Simulation summary

When CoLiRbH₅ (Pmmm) is calculated with r2SCAN, the highest vibration at Γ, without the longitudinal shift is 1855 cm⁻¹.

We ran r2SCAN on ZnIr₃W₂ (P6̄m2) and found that its volume is 14.6 Å³ per atom.